Calculated properties

| Formula | System | Theory | Remark | Energy of a shear domain wall (Frenkel-Kontorova model) [eV/nm] | Energy of a tensile domain wall (Frenkel-Kontorova model) [eV/nm] | Width of a tensile domain wall (Frenkel-Kontorova model) [nm] |
|---|---|---|---|---|---|---|
| parallel GaS homobilayer undergoing a sliding-induced stacking transition from AbbA BccB to AbbA CaaC | at -2% biaxial strain, sites lettered from the bottom, anions in capitals | r²SCAN+rVV10 | not checked against measurements | 0.695 | 1.164 | 7.94 |
| two α-In₂Se₃-type In₂S₃ layers, the upper one fourfold side down and the lower one fourfold side up, sliding from AcBbA BcCaB to AcBbA CaAbC stacking | at +4% biaxial strain, sites lettered from the bottom, anions in capitals | optB86b-vdW | not checked against measurements | 0.728 | 1.289 | 4.98 |